We ran PET-OMat-S (machine-learned potential) on neutral La_Fe in B₂CoFeLa (#119) (25-atom cell, chemical potentials of the pure elements) and found that its ΔE_f is 5.5 eV.
When neutral V_Pt in BaBiPt (#187) (24-atom cell, chemical potentials of the pure elements) is calculated with HSE06 hybrid DFT (remark: doubtful: it includes the strain energy of another functional's geometry), the ΔE_f is 0.9 eV.